First-principles data

| formula | space group | system | theory | result |
|---|---|---|---|---|
| orthorhombic Fe5PtPdNi3 | Amm2, no. 38 | (010) slab, 7.2 Å thick film | DFT (PBEsol) | γ_surf 2.6 J/m^2 |
| Nb3SnS6 | P6322 | - | GFN1-xTB (tight binding) | N(E) within ~0.4 eV of EF 0.801 states/eV per atom |
| monoclinic Na4H4Cl5F3 | Cm, no. 8 | - | DFT (PBEsol) | effective mass of electrons 0.47 m_0 |
| A15 Nb3Si | Pm-3n | Pt substituting for Nb, 1 in 24 | DFT (PBEsol) | substitutional energy -1.2 eV |